crystal  symmetry  method  net magnetic moment [μB per atom]
Zr2NTe2  P-3m1  DFT-r2SCAN  0.00
BaCaSn2Te2O12  P-3  DFT-r2SCAN  0.00
NbNiOs  Pnma  DFT-r2SCAN  0.00
Ga3O4  C2/m  DFT-r2SCAN  0.00
Ba7Cd2Zn4Hf4O21  I-4m2  DFT-r2SCAN  0.00
Mn4Fe3Co8Ge  Pm-3m  DFT-r2SCAN  2.01
YSc2ZrTiN5  R3m  DFT-r2SCAN  0.00
Ag2Ni3Mn3FePt(AsO4)2(PO4)4  P1  r2SCAN+U  0.00
LuAu2ScSe4  P2_1/c  r2SCANh  0.00
NaLi3CaC18As  P3m1  DFT-r2SCAN  0.00
YNiGa2  Cmcm  DFT (LDA)  0.00
Y2O2Te  C2/c  DFT-r2SCAN  0.00
NF3  P63mc  HSE06+D3  0.00
CsGa5Te8  I-4m2  r2SCAN+rVV10  0.00
CsRbGa2TaO5(AsO4)  Pm  DFT-r2SCAN  0.00
Fe2VSi  Fm-3m  DFT-r2SCAN  0.00